Computed values

We ran DFT-PBEsol on Cs2Na2SeTe in P4mm and found that its E_f is -1.06 eV per atom.
We ran DFT-r2SCAN on Sc2CrN3 in I4/mmm (same cell size and shape as Sc2TiN3) and found that its magnetic moment is 0.50 μ_B/atom.
We ran DFT-HSE06 on LaAgOSe in P4/nmm (+2% [001] uniaxial strain, lateral dimensions fixed) and found that its computed electronic band gap is 2.12 eV.
We ran DFT-r2SCAN on PtCu in P4/nmm (same cell size and shape as PtAu) and found that its mean nearest-neighbour (NN) spacing is 2.749 Å and its avg. NN distance at the Cu site (12 neighbors) is 2.864 Å.
We ran DFT (LDA) on AlB2N3 in P3m1 and found that its cell volume per atom is 7.2 Å³ per atom.
We ran DFT-PBEsol on Pd4AgGaP in P4/mmm and found that its C33 is 258.1 GPa, its C44 is 49.63 GPa, its ν (Hill average) is 0.357, its longitudinal sound speed in the polycrystalline material is 4.949 km s⁻¹, its S-wave velocity of the polycrystalline material is 2.336 km s⁻¹ and its Debye characteristic temperature from elastic data is 318.5 K.
We ran DFT-HSE06 on YSc5WO12 in P1 and found that its computed electronic band gap is 4.71 eV.
We ran DFT-PBEsol on Ni6Zn2N in P4/mmm and found that its computed electronic band gap is 0.00 eV.
We ran HISS on BaPt2As in I-42d (ε_[110] = -2%, uniaxial) and found that its computed electronic band gap is 0.00 eV.
When Sc2Ag3 in I4/mmm is calculated with GAM, the E_f is -0.06 eV per atom.
When ZnHfN2 in P3m1 (ε_[0001] = +3%, uniaxial) is calculated with GLLB-SC, the computed electronic band gap is 3.64 eV.
We ran evGW@r2SCAN on HP-bismuth oxide and found that its computed electronic band gap is 2.57 eV. In the lab, Bi2O3 (δ) shows a band gap of 2.75 eV (indirect).